With PET-OMAD-S (machine-learned potential), we obtain for Ti4CaSrBa2O12 (I4/mmm, tetragonal) ((110) biaxial strain, ε = -2%) a strain energy Es of 11.08 meV per atom and a mean biaxial stress (tension positive) of -7.648 GPa. Calculations on tin dioxide (P42/nmc, tetragonal) with WC yield a calculated minimum direct energy gap of 0.623 eV. In the lab, SnO2 (P42/mnm) shows a band gap of 3.6 eV (bulk). Calculations on Sn2GeSeTe2 (P-3m1, trigonal) with r²SCAN yield a calculated VBM–CBM gap of 0.00 eV. With GGA-PBEsol, we obtain for thortveitite (scandium disilicate) ((001) biaxial strain, ε = +2%) (remark: doubtful: the differences between the cells may be largely numerical noise or rounding) a directionally averaged hole effective mass (harmonic mean) of 2.041 m_e. Calculations on NbW3S7Se (Pm) (+2% biaxial strain in the (001) plane) with PBE+D3(BJ) yield a strain energy Es of 11.62 meV per atom and a mean biaxial stress (tension positive) of 5.101 GPa. Calculations on PbTaCSn (P3m1) with LDA (remark: doubtful: it includes the strain energy of another functional's geometry) yield a formation energy from the elements of 0.60 eV/atom. With GGA-PBEsol, we obtain for PdCo3GeSi3 (R3, rhombohedral) (remark: doubtful: it includes the strain energy of another functional's geometry) a formation energy from the elements of -0.50 eV/atom. With GGA-PBEsol, we obtain for α-Sr3P2O8 (R-3m, rhombohedral) a crystallographic density Dx of 4.584 g/cc, a mean distance to the closest neighbouring atom of 1.760 Å, an a of 5.367 Å, a c of 19.73 Å and an average nearest-neighbor distance at the 4-coordinate P site of 1.552 Å. Experimentally, it has a density of 4.53 g/cm³ (trigonal) and a = 5.39, c = 19.79 Å. Calculations on TaNbO4 (P-421m) with MS2 yield a density of states N(E) averaged over approximately EF ± 0.4 eV of 0.414 states/eV per atom. With vdW-DF-C09, we obtain for Cs2FCl (P4/mbm, tetragonal) an elastic modulus C13 of 12.25 GPa, an elastic modulus C33 of 54.26 GPa, an elastic modulus C44 of 10.09 GPa, a Poisson's ratio νH in the Hill approximation of 0.280, a vL (polycrystal) of 2.967 km s⁻¹ and a polycrystalline transverse sound velocity of 1.640 km s⁻¹. With GGA-PBE, we obtain for HfZrO4 (P-4m2) (+1% biaxial strain in the (001) plane) a calculated minimum direct energy gap of 4.183 eV. With GGA-PBE, we obtain for LiPt2InF8 (I422) (on the lattice of LiNi2InF8) a mean distance to the closest neighbouring atom of 2.013 Å and an average nearest-neighbor distance at the 4-coordinate Pt site of 1.978 Å. Calculations on TaMoSe4 (tantalum molybdenum selenide) (P-6m2, hexagonal) (uniaxially strained by +0.8% along [11-20]) with r2SCAN+rVV10 yield a density of states N(E) averaged over approximately EF ± 0.2 eV of 0.407 states/eV per atom. With GGA-PBE, we obtain for SrPbZr2O6 (strontium lead zirconium oxide) (I-42m, tetragonal) (uniaxially strained by +3% along [100]) a calculated VBM–CBM gap of 3.30 eV. With r²SCAN, we obtain for CdHgZnTe3 (cadmium mercury zinc telluride) (Imm2, orthorhombic) ((001) biaxial strain, ε = -1.5%) a cell volume per atom of 32.6 Å³ per atom. With GGA-PBE, we obtain for CsRbBr2 (cesium rubidium bromide) (P4/mmm, tetragonal) (in the CsRbCl2 lattice) an average electron effective mass of 0.38 m_e. With PET-OMat-S (machine-learned potential), we obtain for Ge4SSe2Te (Cm, monoclinic) a G_VRH of 18.56 GPa, a Young's modulus (Voigt–Reuss–Hill average) of 46.67 GPa, a Poisson's ratio νH in the Hill approximation of 0.257, a vL (polycrystal) of 3.320 km s⁻¹, a polycrystalline transverse sound velocity of 1.898 km s⁻¹ and a Debye temperature from elastic constants of 216.2 K. With HSE, we obtain for Ti3VO8 (titanium vanadium oxide) (Cm, monoclinic) a magnetization M of 0.08 μB per atom. With MACE-MPA-0 (machine-learned potential), we obtain for Sn3Si4Ge7 (R3m, rhombohedral) (R3m ordered phase, 43% dissimilar pairs) a cell volume per atom of 24.7 Å³ per atom. Calculations on LaBiV2O8 (lanthanum bismuth vanadium oxide) (I-4m2, tetragonal) with GGA-PBE yield a calculated minimum direct energy gap of 3.119 eV. Calculations on cuprous oxide (Pn-3m, cubic) (uniaxially strained by +1.5% along [111]) with HSEsol yield a calculated minimum direct energy gap of 2.018 eV. As measured, unstrained Cu2O (Pn-3m) has a band gap of 2.2 eV (0 K). Calculations on CdHg4S5 (cadmium mercury sulfide) (I-4m2, tetragonal) (uniaxially strained by +3% along [110]) with PET-OMat-S (machine-learned potential) yield a strain energy Es of 2.141 meV per atom and a uniaxial stress σ (positive in tension) of 0.846 GPa. With HSE, we obtain for SrPbTi2O6 (strontium lead titanium oxide) (Fm-3m, cubic) a calculated minimum direct energy gap of 3.249 eV. With PET-OMAD-S+D3(BJ) (machine-learned potential), we obtain for LuAlZrO5 (lutetium aluminum zirconium oxide) (Amm2, orthorhombic) (at p = 6 GPa) a cell volume per atom of 12.3 Å³ per atom. With GGA-PBEsol, we obtain for NbGaCGe (R3m, rhombohedral) a formation energy from the elements of 0.44 eV/atom. With GGA-PBEsol, we obtain for Ga2CS (P3m1, trigonal) ((10-10) biaxial strain, ε = +3.6%) a strain energy Es of 21.88 meV per atom and a mean biaxial stress (tension positive) of 5.636 GPa. With GW (G₀W₀@PBE), we obtain for rock-salt NaCl (Fm-3m) (at 1 GPa) a calculated minimum direct energy gap of 8.272 eV. In experiments on NaCl (Fm-3m) at ambient pressure, the band gap is 9.0 eV. With HSEsol, we obtain for GePtS2Se2 (P2/m, monoclinic) (in the HfPtS2Se2 lattice) a calculated VBM–CBM gap of 0.99 eV. With PW91, we obtain for CsCl-type ZnLa (Pm-3m, cubic) a density of states N(E) averaged over approximately EF ± 0.2 eV of 1.064 states/eV per atom and an average electron speed at the Fermi level of 4.063 10⁵ m/s. With GGA-PBEsol, we obtain for GaAl2InSc4N8 (P2/m, monoclinic) (uniaxially strained by +1% along [010]) an average electron effective mass of 0.27 m_e. With GGA-PBE, we obtain for CuNbO3 (copper niobium oxide) (R-3c, rhombohedral) ((0001) biaxial strain, ε = -1%) (remark: doubtful) a mean biaxial stress (tension positive) of -3.468 GPa. With GGA-PBEsol, we obtain for Pt4GeSi3 (R3m, rhombohedral) a calculated VBM–CBM gap of 0.00 eV.